Computed values

MS2 gives SnGe$_{2}$STe$_{2}$ (No. 164) an energy of formation of -0.1 eV per atom.
HSE12 predicts that BaPbTi$_{2}$O$_{6}$ (No. 25) has a theoretical smallest direct gap of 3.787 eV.
WC predicts that Sr$_{2}$CoB$_{2}$O$_{6}$ (No. 12) has a largest spin moment on one atom of 2.545 μB.
PET-OMat-S (machine-learned potential) gives Hf$_{2}$NiSi$_{2}$ (No. 12) (biaxially strained by -2.4% in the (001) plane) a volume of 15 Å³ per atom.
GGA-PBEsol gives Fe$_{5}$PdNi$_{6}$ (No. 65) (uniaxially strained by -4.5% along [100]) a lattice constant a of 3.373 Å, a lattice constant b of 10.88 Å, a lattice constant c of 7.218 Å, a density of 9.246 g/cm³, a mean distance to the nearest neighbour of 2.440 Å and a shortest distance from Ni to its first shell of neighbours of 2.409 Å.
PET-MAD-S 1.6 (machine-learned potential) gives SiGe$_{3}$ (No. 156) a volume of 22 Å³ per atom.
SevenNet-l3i5 (machine-learned potential) predicts that PtAgB$_{2}$F$_{8}$ (No. 164) (remark: without LO-TO splitting) has a top optical phonon of 1006 cm⁻¹.
GGA-PBEsol predicts that CsUTiTe5 (Pmma) (+2.4% biaxial strain in the (001) plane, other dimensions held) has a net moment of 0.2 μB per atom.